First-principles data

amorphous InGaZnO4 (cooled at 270 K/ps), O atom (neighbours Ga at 1.84 Å (which has 4 O), Ga at 1.90 Å (5 O), In at 2.13 Å (4 O); 3.03 Å from the defect) at interstitial H (charge -1; as H on metal; nearest metals In at 1.7 Å, Zn at 3.0 Å, Ga at 3.2 Å, Zn at 3.4 Å and Zn at 3.5 Å) / r2SCAN (remark: such values missed their lab check; a learned potential made the glass; usually not the lowest form at this charge) / ¹⁷O C_Q 6.39 MHz / EFG asymmetry parameter η 0.17